the reaction AlH(CH3)2* → Al(CH3)2* + H* on Al-terminated Al3Ti(110) precovered with 3.6 CH3CH(CH3)O per nm², 1.4 nm² cell by harmonic transition-state theory on RPBE//rev-vdW-DF2 (remark: the layer rearranges into a higher form than its reference, and a lower one may exist; an adsorbed state may be short-lived; the barrier may be too low, as DFT didn't follow the whole path; the reactant is unbound in this method, so this means little) -> log10 of the forward rate constant in s⁻¹ (200 °C) 2.1, log10 of the forward rate constant in s⁻¹ (300 °C) 4.1, log10 of the forward rate constant in s⁻¹ (400 °C) 5.6
hydroxylated ($\bar{1}$11) face of monoclinic-phase HfO$_2$ bearing 2.3 terminal and 2.3 bridging OH groups per square nanometer, C atom (in C8H10O2Ru; bonded to 3 H and C; one of 2 alike) of the adsorbed product of the step Ru(dmbd)(CO)3 → Ru(dmbd)(CO)2* + CO (dmbd = 2,3-dimethylbutadiene), θ = 0.76 nm⁻² by HSE06 ΔSCF on r²SCAN+rVV10 geometries (remark: its lab check passed, but had no case like this; the product may have lower forms) -> core-level C 1s binding energy (from the vacuum level of the adsorbate-free surface, calibrated to one measured line) 289.78 eV
SiHCl$_3$ at the mono-Cl-terminated Si(111) surface, one Cl per topmost Si, associative (non-dissociative) adsorption at 0.87 nm⁻² by r²SCAN+rVV10 (remark: not checked against measurements) -> adsorption energy (negative if bound) -0.29 eV
free-standing (100) slab of polar orthorhombic (Pca21) Hf$_{0.5}$Zr$_{0.5}$O$_2$ with 6 cation layers, polar direction c, Hf/Zr/Hf/Zr plane sequence, each surface loses 1 O and gains as many NH per 26 Å² cell by one-shot HSE06 on r²SCAN+rVV10 orbitals and geometries (remark: not checked against measurements; the bare film is only metastable) -> energy change from the bare film (per O replaced by NH, taking up NH3 and giving off H2O, negative if favorable) 1.022 eV
amorphous In-Ga oxide (In:Ga = 2:1), In atom (bonded to 6 O; 2.44 Å from the defect) at interstitial H (charge +1; as a hydroxyl; nearest metals Ga at 2.3 Å, In at 2.4 Å, Ga at 2.6 Å, In at 3.0 Å and In at 3.4 Å) by HSE06 on r²SCAN geometries (remark: such values missed their lab check, which had only other elements; a learned potential made the glass) -> quadrupole coupling C_Q of ¹¹⁵In -279 MHz
amorphous In$_2$O$_3$, In atom (bonded to 5 O; to 6 O without the defect; 2.64 Å from the defect) at an O vacancy (charge +2; the missing O was bonded to 3 In; nearest metals In at 2.2 Å, In at 2.4 Å, In at 2.6 Å, In at 3.0 Å and In at 3.4 Å) by LAK on r²SCAN geometries (remark: such values missed their lab check, which had only other elements; a learned potential made the glass; the sign means little, as η is near 1) -> quadrupole coupling C_Q of ¹¹⁵In -141 MHz
Cu$_2$Al$_3$ (P$\bar{3}$m1, no. 164), randomly distributed Al vacancies, c = 6.0/100 per lattice site, or 10% relative to Al sites only by DFT (PBEsol) -> typical distance from Cu to the nearest Cu 2.68 Å, typical distance from Cu to the nearest Al 2.43 Å, typical distance from Al to the nearest Al 2.76 Å
polar orthorhombic (Pca21) Hf$_{0.5}$Zr$_{0.5}$O$_2$ with Ca on 6.25% of the cation sites and compensating vacancies on 3.12% of the O sites, (111) layer under equibiaxial strain of +2%, one Hf$_{15}$Zr$_{15}$Ca$_2$O$_{62}$ special quasi-random cell, domain-wall-free switching through Pbcm with oxygen displaced across the cation layers by DFT (LDA) (remark: not checked against measurements) -> switching barrier 151.7 meV per formula unit, energy of the reversed state relative to the start, with the dopants left in place 0.2 meV per formula unit, spontaneous polarization (half the charge switched along c) 67.3 μC/cm²
SiHCl$_3$(ads) → SiHCl$_2$(ads) + Cl(ads) on MoSi$_2$(112) (tetragonal, Si termination, Br precoverage 6.5 nm⁻²), slab cell with a surface area of 1.24 nm² by r²SCAN+rVV10//rev-vdW-DF2 (remark: the same calculation in rev-vdW-DF2 missed its lab check on clean surfaces' barriers; the surface itself rearranges; the layer rearranges into a lower form than its reference; the layer has a lower arrangement that the search missed; the barrier may be too high, as the path starts above the reactants' lowest state; counts from the reactant's rearranged layer; the top may be too high, as its layer is in a higher form than the reactant's) -> activation barrier from the adsorbed reactant 2.32 eV
3C-silicon carbide, $\mathrm{Co_{C}}$, off-site Co (Co_i-vacancy-like), q = +2, total spin moment 1 μ$_B$ by DFT (r2SCAN) -> distance from Co to C (the 2 nearest C among the neighbors of Co and of its starting site) 2.11 Å, distance from Co to Si (the nearest Si among the neighbors of Co and of its starting site) 2.14 Å, distance from Co to Si (the 2nd to 3rd nearest Si among the neighbors of Co and of its starting site) 2.14 Å, distance from Co to C (the 3rd nearest C among the neighbors of Co and of its starting site) 2.15 Å, distance from Co to Si (the 4th nearest Si among the neighbors of Co and of its starting site) 3.34 Å
interstitial O in amorphous In-Ga oxide (In:Ga = 3:1), at a site where it rests at charge 0 as a peroxide ion, with O bonded to Ga at 2.04 Å, In at 2.14 Å, and O bonded to In at 2.16 Å, In at 2.32 Å, In at 2.40 Å by HISS (remark: a learned potential made the glass; not checked against measurements, and a related check on crystals missed; a single hole may be bound too weakly; one site in one model; includes a lasting rearrangement of the glass) -> effective correlation energy U -1.26 eV
HCHO(ads) → HCO(ads) + H(ads) on Rh(111) at a PF$_3$ precoverage of 3.0 nm⁻², slab cell with a surface area of 1.01 nm² by rev-vdW-DF2 (remark: this method missed its lab check on clean surfaces' barriers) -> activation barrier from the adsorbed reactant 0.15 eV, reverse activation barrier from the separately adsorbed products 0.65 eV, energy of the transition state less that on the clean surface, both relative to the gas -0.01 eV
diamond (carbon), $\mathrm{S_{C}}$-$\mathrm{H_{i}}$, total spin moment of 1 μB in the 0 charge state and 0 μB in the -1 charge state by DFT (r2SCAN) (remark: one charge would lose its carrier to a band; such energies were too low in their lab check) -> vertical emission energy if radiative (hole capture at charge -1) 4.34 eV
bare Ge(100), with buckled dimers (p(2×2)), band of the torsion of CH3 bonded to N (mixed with the skeletal bend at Hf bonded to two Ge and three N; 4 modes per cell) at the reacting site after the step Hf(NMe2)4 → Hf(NMe2)3* + NMe2*, 1.3 nm² cell by rev-vdW-DF2 (remark: the product may have lower forms) -> harmonic wavenumber (intensity-weighted mean) 309 cm-1
a Si vacancy near the interface of nitrided SiO2 on the polar faces of 4H-SiC, 3.2 Å into the 4H-SiC from interface 1, the Si face, (0001), of 4H-SiC against nitrided SiO2, at a site bonded to 4 C by TASK (remark: one site in one model; the defect moves or rebonds away from this site; a broken-symmetry spin state; the same calculation in HSE06 missed its lab check) -> effective correlation energy U (charge -1) 0.56 eV
α-quartz SiO2 (P3221), vacancy of Si next to interstitial H, net spin 1 μB at charge 0 and 0 μB at charge -1, in a metastable form at charge -1 by HISS (remark: one vibration describes it poorly; such values missed their lab check) -> Huang Rhys factor (charge 0, from the geometry of charge -1) 60, effective phonon energy (charge 0, along the 0/-1 configuration coordinate) 34 meV, Huang Rhys factor (charge -1, from the geometry of charge 0) 46, effective phonon energy (charge -1, along the 0/-1 configuration coordinate) 47 meV, emission width at 0 K (hole capture at charge -1) 0.63 eV
zincblende gallium arsenide (F$\bar{4}$3m, no. 216), $\mathrm{Zr_{Ga}}$, charge 0, spin 1/2, about D2 symmetry, nucleus: Zr with 4 As at 2.61 Å, part of the defect and with the most spin by DD-PBE0 on HSE06 geometries (remark: hardly checked against measurements for such a metal; the orbital term is left out, and may be large; the isotropic part lacks core polarization) -> axial ⁹¹Zr hyperfine coupling b (A∥ = a + 2b) 15.5 MHz
hydroxylated hexagonal La$_2$O$_3$(0001) (10.0 OH/nm²), surface O atom (bonded to 5 La; 3.3 Å below the adsorbate-free surface's top heavy atom) beside reacted Cl2 (split into 2 × Cl (on La)), θ = 0.83 nm⁻² by r²SCAN ΔSCF on r²SCAN+rVV10 geometries (remark: its lab check passed, but had no case like this; one of several forms of this termination; the surface is metastable, as it has a lower form; the substrate's O line converged slowly; other products may be lower; a little less sure, as it converged slowly) -> core-level O 1s binding-energy shift (relative to the substrate's own line) -0.31 eV, final-state (screening) part of the O 1s shift (relative to the substrate's own line) -0.04 eV
single Pt adatom on monolayer h-BN under 3% of biaxial tension by transition-state theory on rev-vdW-DF2 with r²SCAN+rVV10's prefactor (remark: the same calculation in r2SCAN+rVV10 missed its lab check on barriers) -> rate per path of hopping in the easiest direction (25 °C) 0.20 s⁻¹, rate per path of hopping in the easiest direction (100 °C) 79 s⁻¹, rate per path of hopping in the easiest direction (250 °C) 72000 s⁻¹, rate per path of hopping in the easiest direction (400 °C) 3.1e+06 s⁻¹
amorphous In-Ga-Zn-O (In:Ga:Zn = 1:2:1), O atom (neighbours Ga at 1.91 Å (which has 5 O), Ga at 2.14 Å (3 O), In at 2.16 Å (5 O), In at 2.26 Å (5 O); 3.78 Å from the defect) at an O vacancy holding one H (charge 0; as H on metal; the missing O was bonded to 2 Ga and 1 Zn; nearest metals Ga at 1.7 Å, Ga at 1.9 Å, Zn at 2.6 Å, Ga at 3.0 Å and Ga at 3.2 Å) by DFT (r2SCAN) (remark: a learned potential made the glass; it may ionize in a larger cell; this form is never the stable one in HSE06) -> net s spin on the atom (in its PAW sphere) 0.008 electrons, net p spin on the atom (in its PAW sphere) 0.038 electrons
P atom adsorbed on the Al-terminated Ni$_2$Al$_3$(10$\bar{1}$1) surface by rev-vdW-DF2 -> shortest bond from adsorbate P to surface Al 2.41 Å
Ga$_3$AlP$_4$ (P$\bar{4}$3m, no. 215), $\mathrm{Mn_{Ga}}$, chemically ordered alloy by hybrid DFT (HSE06) (remark: this method missed its lab check on levels) -> emission width at 300 K (electron capture at charge 0) 0.27 eV
solid Fe(C7H3N2)(C5H5) (C7H3N2 has SMILES N#CC1=CC=CC1=C=[N-]), molecular crystal, space group P21/m, 2 formula units per primitive cell by rev-vdW-DF2 (remark: this method missed its lab check on differences between like compounds; melting and decomposition are ignored; this method overstates metal-organics' vapor pressures, on average over tenfold; this functional's sublimation energies depend on the pseudopotentials) -> log10 of the vapor pressure in Pa (25 °C) -4.0, log10 of the vapor pressure in Pa (100 °C) 0.0, log10 of the vapor pressure in Pa (150 °C) 1.8, log10 of the vapor pressure in Pa (200 °C) 3.3, sublimation temperature at a vapor pressure of 1 Torr 432 K
shorted metal-ferroelectric-metal structure of Pca2_1 HfO$_2$(111) with Ru(0001) as top and bottom electrodes, 6 cation planes thick, hcp Ru strained to fit the film, abrupt single-domain model, polarization counted from cubic fluorite, with 1/2 O added for each outermost cation at its top interface, polarized toward the top interface by TASK on r²SCAN+rVV10 geometries (remark: not checked against measurements) -> shift of the top interface's electron barrier from the stoichiometric interface's 0.53 eV